DFT results

When the (001) alpha-TiPt surface (d_slab = 19.3 Å) is calculated with DFT (PBEsol), the surface energy is 2.0 J/m2.
We ran SevenNet-0 (machine-learned potential) on the (010) Sc₂TiSiO₇ surface in Cm (d_slab = 8.7 Å) and found that its surface energy is 1.2 J/m2.
We ran DFT (PBE) on the (111) surface of W in Im-3m (6.4 Å film) (remark: doubtful: it includes the strain energy of another functional's geometry) and found that its surface energy is 3.7 J/m2. When W (Im-3m) is measured, the mean surface energy is 2.9 J/m² (crystal-vapour).
We ran PW91 on the (001) surface of LiAlO2 in P41212 (7.8 Å film) (remark: doubtful: it includes the strain energy of another functional's geometry) and found that its surface energy is 1.8 J/m2.
When the (110) Co₂AgCu surface in P4mm (d_slab = 5.7 Å) is calculated with EAM (force field), the surface energy is 1.5 J/m2.
When the (010) surface of C54 TiSi2 in Fddd (4.1 Å film) is calculated with SevenNet-0 (machine-learned potential), the surface energy is 1.6 J/m2.
We ran rigid-ion Morse (force field) on the (001) SrNiO₂ surface in Cmcm (d_slab = 7.4 Å) and found that its surface energy is 1.0 J/m2.
When the (010) MgFeF₄ surface in Cmmm (d_slab = 3.4 Å) is calculated with DFT (PBEsol), the surface energy is 0.8 J/m2.
When the (100) surface of InAl2PAs2 in Imm2 (4.1 Å film) is calculated with PET-OMat-S (machine-learned potential), the surface energy is 0.5 J/m2.
When the (110) surface of HfTiNbN3 in I4mm (6.6 Å film) is calculated with PET-OMat-S (machine-learned potential), the surface energy is 1.1 J/m2.
We ran optB86b-vdW on a (001) slab of distrontium cuprate (Sr₂CuO₃) in Immm (d_slab = 12.5 Å) (remark: doubtful: it includes the strain energy of another functional's geometry) and found that its surface energy is 0.8 J/m2.
When the (101̄0) WZ aluminum arsenide surface (d_slab = 14.0 Å) is calculated with rSCAN (remark: doubtful: it includes the strain energy of another functional's geometry), the surface energy is 0.8 J/m2.
We ran DFT-LDA on a (100) slab of magnesium tantalate (MgTa₂O₆) in P4₂/mnm (d_slab = 7.1 Å) (remark: doubtful: it includes the strain energy of another functional's geometry) and found that its surface energy is 1.5 J/m2.
We ran DFT-LDA on the (010) ordered Ge₀.₅Si₀.₅O₂ surface in Cmmm (d_slab = 12.2 Å) (remark: doubtful: it includes the strain energy of another functional's geometry) and found that its surface energy is 1.4 J/m2.
When the (010) surface of Al3InP2Sb2 in Cm (6.3 Å film) is calculated with DFT (PBE), the surface energy is 0.6 J/m2.
We ran DFT (PBE) on the (0001) Sr₃CrN₃ surface in P6₃/m (d_slab = 13.1 Å) (remark: doubtful) and found that its surface energy is 0.6 J/m2.